Formula, Space group, Functional, Result
HfNi4Au, #216, r2SCAN, plasma frequency 3.63 eV; rms Fermi velocity 3.25 ×10⁵ m/s; resistivity times mean free path 12.4 ×10⁻¹⁶ Ω m²
C9H11Cu2N15, P-1, r2SCAN+rVV10, "electrons per atom (filled shells, H 1s) 0.7; band centre from the valence band top (filled shells, H 1s) -7.35 eV"
Mg2InN, #194, r2SCAN, elastic constant (C11) 169 GPa; elastic constant (C12) 57.4 GPa; elastic constant (C13) 15.6 GPa; elastic constant (C33) 107 GPa; elastic constant (C44) 4.0 GPa
SrRu3O9, #11, r2SCAN, largest spin moment within a sphere 1.02 μB; best other order less best altermagnet -24 meV per magnetic atom
LiTl3S2, #12, HSE06, computed least direct gap 2.03 eV; computed band gap with spin-orbit coupling 1.43 eV; computed least direct gap with spin-orbit coupling 1.94 eV
LaPd5, #65, r2SCAN, mean Bader charge (La) 1.47 e; mean Bader charge (Pd) -0.29 e
Ca2Rh3PdGa4, #115, r2SCAN, field gradient Vzz (Ca) 0.60 ×10²¹ V/m²; field gradient's asymmetry (Ca) 0.63; quadrupole coupling size (Ca) 0.592 MHz; highest NQR line (Ca) 0.122 MHz; field gradient Vzz (Pd) 9.69 ×10²¹ V/m²; field gradient's asymmetry (Pd) 0.00
Mg4RhSn2, #65, r2SCAN, states at the Fermi level per eV per atom of its element (Rh 4d) 0.34; states at the Fermi level per eV per atom of its element (Sn 5s) 0.031; states at the Fermi level per eV per atom of its element (Sn 5p) 0.44
Na2PaSb2Se6, #12, r2SCAN+rVV10, "electrons per atom (filled shells, Se 4p) 4.6; band centre from the valence band top (filled shells, Se 4p) -3.25 eV"
RbNbH2Cl8, #2, r2SCAN+rVV10, energy above hull 27 meV/atom; cohesive energy 3.30 eV/atom; density 2.49 g/cm³
WCr4Ga, #216, r2SCAN, states at Fermi level with spin-orbit coupling 0.54 per eV per atom
LiCaPuO5, #15, r2SCAN+U, quadrupole coupling size (Ca) 6.52 MHz; highest NQR line (Ca) 1.38 MHz